HSE run on O dangling bond (backed by one Si) with added H near the interface of SiO2 on Si(001) (model 4), 3.1 Å into the amorphous SiO2 from interface 2 (remark: one site in one model; shallow levels aren't counted; a lower structure may be missing) finished: stable defect charge state q from VBM to CBM of Si = 0.00 e